Calculated properties

r2SCAN run on Fe2CoPtNi2 (P4mm) finished: net magnetization = 1.60 Bohr magnetons per atom
r2SCAN run on orthorhombic AgCu2MnSe4 (Ama2) finished: net magnetization = 0.28 Bohr magnetons per atom
HSE06 run on hexagonal ZrMn6GaPb5 (P-6m2) (remark: not the ground state) finished: net magnetization = 1.83 Bohr magnetons per atom
r2SCAN run on PdNi2Zn (P4/mmm) finished: net magnetization = 0.34 Bohr magnetons per atom